## cyclo[CH2CH2CHCHCH2CHCHCH](ads) on Ir(100)
r²SCAN+rVV10//rev-vdW-DF2 results
remark: the same calculation in rev-vdW-DF2 missed its lab check
formation energy with CH4(g) and H2(g) as reference states: 5.83 eV

## F on O's site in amorphous In-Zn oxide (In:Zn = 5:1), at an O site originally bonded to In at 2.04 Å, In at 2.06 Å, In at 2.08 Å, Fermi level at the conduction band minimum, against ½F2 and ½O2
HSE06 (relaxed in HSE06) results
remark: a learned potential made the glass; not checked against measurements; one site in one model; it settled at another place or with other bonds
defect formation energy E^f[X^q] for q = +1: -1.94 eV

## N substituting for O near the a-SiO2/a-InGaZnO4 interface, 1.3 Å into the amorphous SiO2 from interface 1, at a site bonded to 2 Si + 1 Zn, Fermi level at the VBM of amorphous InGaZnO4, against N2 molecules and O2 molecules
r2SCAN results
remark: one site in one model; not checked against measurements
E^f (q = +1): 4.96 eV
E^f (q = 0): 4.88 eV
E^f (q = -1): 5.98 eV

## near-interface O vacancy in SiO2/GaN(1-100), 5.4 Å into the amorphous SiO2 from interface 1, at a site bonded to 2 Si, Fermi level at the VBM of GaN, against O2 molecules
HSE06 results
remark: one site in one model; not checked against measurements
E^f (q = +2): 3.16 eV
E^f (q = +1): 4.81 eV
E^f (q = 0): 4.95 eV